When As on Ga's site in zinc-blende GaAs [F-43m] (charge +1, spin 1/2, about Td symmetry, nucleus: As with 3 Ga at 2.47 to 2.48 Å and 1 As at 2.54 Å, with the most spin, mean of 4 alike) is calculated with r2SCAN on HSE06 geometries, the quadrupole coupling eQVzz/h of ⁷⁵As is 124 MHz and the net spin on the atom (in its Voronoi cell) is 0.164 electrons.